Calculated properties

Crystal; System; Method; Remark; Mean length of the stretching bonds [Å]
bare Ru(0001); "band of the C-C stretch of CH3 bonded to C (mixed with the rock of CH3 bonded to C; symmetric N-C stretch of CH bonded to two C and N; the 2nd highest in wavenumber of 4 such; one mode per cell) at the reacting site after the step SiH3(NiPr2) → SiH3* + NiPr2*, 1.0 nm² cell"; PBEsol; the product may have lower forms; 1.522
α-cristobalite SiO2(101) with 4.9 single silanols per nm²; "band of the symmetric Ru-C stretch of CH bonded to two C and Ru (mixed with the skeletal bend at Ru bonded to seven C and O; one mode per cell) at the reacting site after the step O-H* + RuCpEt(CO)2 → O-Ru(C5H5)(CO)2* + C2H6, 1.6 nm² cell"; rev-vdW-DF2; the product may have lower forms; 2.292
Si(100)-(2×1):H with one H bonded to each Si of every dimer; "band of the C-C stretch of CH bonded to two C (mixed with the bend of CH bonded to two C; the 3rd highest in wavenumber of 3 such; one mode per cell) at the reacting site after the step Si-H* + CoCp2 → Si-C5H5* + CoH(C5H5), 1.2 nm² cell"; rev-vdW-DF2; the product may have lower forms; 1.456
β-Si3N4(0001) with NH2 and NH coverages of 6.0 and 6.0 nm⁻²; band of the antisymmetric C-H stretch of CH2 bonded to two C (one mode per cell) at the reacting site after the step N-H* + Ru(EtCp)(dmpd) → N-Ru(EtCp)* + Hdmpd (dmpd = 2,4-dimethylpentadienyl), 1.5 nm² cell; rev-vdW-DF2; the product may have lower forms; 1.106
clean Mo(110); "band of the C-H stretch of CH2 bonded to C and two Mo (the lower in wavenumber of 2 such; one mode per cell) at the reacting site after the step Et* → CH2=CH2* + H* (earlier: Et is adsorbed alone), 1.1 nm² cell"; rev-vdW-DF2; the product may have lower forms; 1.137